We ran AM05 on La3Pb in Pm-3m and found that its mean density of states in a window of roughly ±0.4 eV centred on EF is 1.203 states/eV per atom.